LiTi3N4 in Pm-3m, spin-orbit: if heavy
functional: r²SCAN
minimum over directions of the phonon-limited resistivity ρ at 300 K (r2SCAN, with SOC correction if any): 23.76 micro-ohm cm
resistivity anisotropy ρ_max/ρ_min (r2SCAN, with any spin-orbit correction): 1.00
phonon contribution to the resistivity at 77 K from Ziman's formula with the r2SCAN functional and any spin-orbit coupling (SOC) correction: 1.33 micro-ohm cm
phonon-limited TCR at 300 K: 0.491 % per K
τ_Drude (300 K, r2SCAN, SOC-corrected where applicable): 9.0 fs
plasma frequency (r2SCAN, with any SOC correction): 4.79 eV

Ag3Au3In in Ama2
functional: r²SCAN
crystal density: 13.52 g/cm^3
energy above the convex hull of competing phases: 34 meV per atom
D(EF): 0.27 per eV per atom

Rb2Sn2O3 in I213
functional: r²SCAN
bulk elastic modulus: 25 GPa

WMoSe2S2 in P-6m2
functional: rev-vdW-DF2
formation energy per atom: -0.74 eV/atom

Cu2SO4 in Fddd
functional: r2SCAN+U
net magnetic moment μ: 0.00 μB/atom

Ti4CN3 in R-3m
functional: r²SCAN
shear modulus G: 206 GPa
Young's modulus: 499 GPa

LiGa2AsTe2 in Cmc21
functional: DD-r2SCANH with spin-orbit coupling
Eg^dir − Eg (DD-r2SCANH): 0.00 eV

YAl(BO3)2 in R-3
functional: r²SCAN
calculated min. direct gap: 6.22 eV

ScNb4C4N in P4/nmm
functional: r2SCAN with the coupling to phonons
r2SCAN electronic specific heat coefficient γ, including any spin-orbit correction: 11.48 mJ/(mol K²)

TiPdPb(301) slab in Pnma
functional: GGA-PBEsol
surface energy per unit area: 1.30 J/m^2

molybdenite (molybdenum disulfide) in P63/mmc, temperature: 300
functional: Boltzmann equation in PET-MAD, on a structure that the potential relaxed and DFT didn't
MLIP-BTE ⟨κ_lat⟩ at 300 K: 61.20 W/(m K)
direction-averaged LTC in the isotopically pure limit at 300 K (MLP-based phonon BTE): 72.51 W/(m K)
MLIP-predicted mean relative line width of the phonon modes at 300 K from the Peierls-Boltzmann equation: 0.30 %
ratio of coherences' conductivity κC to total lattice thermal conductivity at 300 K (Boltzmann equation, machine-learned force field): 0.00 %
four-phonon scattering fraction for heat-carrying phonons at 300 K (BTE, MLIP): 4.0 %
cutoff MFP giving half of the total lattice thermal conductivity at 300 K by the BTE with a machine-learned force field: 168.8 nm
expt.: thermal conductivity = 50 W/(m K) (multilayer, approximate)

Ti2Ta3V3O16 in P1
functional: r²SCAN
calculated bandgap energy: 0.54 eV